[r2SCAN+SOC] TaW3SSe7 in Cm, neutral W vacancy (next to 2 S and 4 Se), 24-atom cell, from the pure elements (remark: doubtful: it includes the strain energy of another functional's geometry): formation energy = 4.64 eV
[r2SCAN+SOC] BiSc₄SeTe₂ in P2/m, No. 10, point defect Bi_Sc× (next to 2 Bi, 1 Se and 3 Te), 32-atom cell, chemical potentials of the pure elements (remark: doubtful: it includes the strain energy of another functional's geometry): formation energy = 3.37 eV
[r2SCAN+SOC] AgCu₂I₄ in I4̄, No. 82, point defect Ag_Cu× (site 1 of 2), 35-atom cell, chemical potentials of the pure elements (remark: doubtful: it includes the strain energy of another functional's geometry): formation energy = 0.03 eV
[optB86b-vdW] Al₃Hf₂Zr₂ in Cmmm, No. 65, point defect Cᵢ×, 28-atom cell, chemical potentials of the pure elements (remark: doubtful: it includes the strain energy of another functional's geometry): formation energy = 1.07 eV
[PET-OMAD-S (machine-learned potential)] AlN₄NbW₂ in Pm, No. 6, point defect V_N× (site 1 of 4), 32-atom cell, chemical potentials of the pure elements: formation energy = 2.34 eV
[HSE06] Al₃MnSc₃Si₂ in P31m, No. 157, point defect V_Sc×, 27-atom cell, chemical potentials of the pure elements (remark: not the ground state; doubtful: it includes the strain energy of another functional's geometry): formation energy = 2.70 eV
[r2SCAN+rVV10] ZrTi3Fe4 in P4/mmm, neutral Zr-on-Ti antisite (site 2 of 3), 32-atom cell, from the pure elements: formation energy = 0.67 eV
[PET-OMat-S (machine-learned potential)] VRu3Si2 in P4/mmm, neutral Ru vacancy (14-fold site), 24-atom cell, from the pure elements: formation energy = 2.22 eV
[r2SCAN] AlY₂Zn in P4/mmm, No. 123, point defect Hᵢ×, 32-atom cell, chemical potentials of the pure elements: formation energy = -0.30 eV
[PET-MAD-S 1.6 (machine-learned potential)] AuSb₅Ti₁₀ in C2, No. 5, point defect V_Sb× (next to 10 Ti), 32-atom cell, chemical potentials of the pure elements: formation energy = 4.06 eV
[HSE06] As₃Ga₂In₆N₅ in P3m1, No. 156, point defect V_In× (site 3 of 6), 48-atom cell, chemical potentials of the pure elements (remark: doubtful: it includes the strain energy of another functional's geometry): formation energy = 5.67 eV
[r2SCAN] CoF₅Mg in C2/c, No. 15, point defect V_Mg×, 28-atom cell, chemical potentials of the pure elements (remark: not the ground state; doubtful): formation energy = 10.98 eV
[PBEsol] Ag₅Y in F4̄3m, No. 216, point defect Y_Ag× (6-fold site), supercell size: 24 atoms, chemical potential limit: Ag-rich: formation energy = 1.51 eV
[r2SCAN] Au₄Ga₂Mg₂Sr₃ in P3̄m1, No. 164, point defect V_Sr× (next to 6 Au, 3 Ga and 3 Mg), 44-atom cell, chemical potentials of the pure elements: formation energy = 2.42 eV
[rVV10] SSeZr in Pmn2₁, No. 31, point defect V_Se× (site 2 of 2), 24-atom cell, chemical potentials of the pure elements: formation energy = 3.33 eV
[rVV10] HfS₂SnTe₂ in P3m1, No. 156, point defect Te_Sn× (next to 6 Te), 36-atom cell, chemical potentials of the pure elements: formation energy = 0.43 eV
[r2SCAN] BaAu11Zn in P-1, neutral N interstitial, 26-atom cell, from the pure elements: formation energy = 2.58 eV
[MACE-MPA-0 (machine-learned potential)] NbNi2 in I4/mmm, neutral Ni vacancy, 27-atom cell, Ni-rich: formation energy = 1.79 eV
[r2SCAN] Pt2PdSi4 in R-3m, neutral Si vacancy (6-fold site), 28-atom cell, from the pure elements: formation energy = 0.98 eV
[PBEsol] AlFe₄Si₃ in P4/mmm, No. 123, point defect V_Fe×, 32-atom cell, chemical potentials of the pure elements: formation energy = 1.74 eV
[HSE06] Ge₂SSb₄Te₇ in Cm, No. 8, point defect V_Sb× (site 2 of 4), 42-atom cell, chemical potentials of the pure elements (remark: doubtful: it includes the strain energy of another functional's geometry): formation energy = 1.37 eV
[LDA] Cd₂Se₅Zn₃ in R3m, No. 160, point defect V_Se× (site 4 of 5), 40-atom cell, chemical potentials of the pure elements (remark: doubtful: it includes the strain energy of another functional's geometry): formation energy = 3.10 eV
[r2SCAN] Ca₆NbO₈ in I4/mmm, No. 139, point defect Nbᵢ×, 30-atom cell, chemical potentials of the pure elements: formation energy = 4.03 eV
[PBEsol] Mo4Al3 in I4/mmm, neutral Mo vacancy (next to 5 Al and 9 Mo), 35-atom cell, Al-rich: formation energy = 1.80 eV
[LDA] CMgTi₃ in Pm3̄m, No. 221, point defect V_C×, 40-atom cell, chemical potentials of the pure elements (remark: doubtful: it includes the strain energy of another functional's geometry): formation energy = 3.00 eV
[PBEsol] defect chalcopyrite Al₂CdS₄ in I4̄, No. 82, point defect V_Cd×, 35-atom cell, chemical potentials of the pure elements: formation energy = 4.18 eV
[r2SCAN] Pd₇Y in Fm3̄m, No. 225, point defect V_Y×, supercell size: 32 atoms, chemical potential limit: Pd-rich (remark: doubtful): formation energy = 0.88 eV
[r2SCAN+D3(BJ)] Br₆HfLi₂ in P3̄1m, No. 162, point defect Fᵢ×, 27-atom cell, chemical potentials of the pure elements (remark: doubtful: it includes the strain energy of another functional's geometry): formation energy = -1.28 eV
[PBEsol] TiTa3O6 in R-3, neutral Ta interstitial, 40-atom cell, from the pure elements: formation energy = 3.16 eV
[PBEsol] NbW6Mo in P4/mmm, neutral Mo-on-Nb antisite, 32-atom cell, from the pure elements: formation energy = 0.28 eV
[r2SCAN] C₅Ta₂WZr₂ in C2/m, No. 12, point defect V_Zr×, 30-atom cell, chemical potentials of the pure elements: formation energy = 5.43 eV
[PBEsol] Cu₅O₈Zn in F4̄3m, No. 216, point defect Oᵢ×, 28-atom cell, chemical potentials of the pure elements (remark: doubtful): formation energy = 1.14 eV